Simulation summary

At the DFT (PBEsol) level, Mo₂GeSi₃ (P4mm) shows a K_0 of 208 GPa.
At the PET-OMAD-S+D3(BJ) (machine-learned potential) level, Bi3SbS2Te4 (Pm) shows a K_0 of 44 GPa.
According to DFT (PBEsol), BaSr₂CaS₄ (Cmmm) has a K_0 of 53 GPa.
At the DFT (PBEsol) level, InCdTiCl₆ (P312) shows a K_0 of 19 GPa.
According to PET-OMAD-S (machine-learned potential), Hf₄Nb₃WC₆ (P1) has a K_0 of 214 GPa.
At the PET-OMat-S (machine-learned potential) level, NiPtS₂ (I4₁22) shows a K_0 of 110 GPa.
According to DFT (r2SCAN), Ag2Sn3SiAs6 (P1) has a K_0 of 59 GPa.
According to DFT (PBEsol), RbK₄CuSb₂ (R3̄m) has a K_0 of 17 GPa.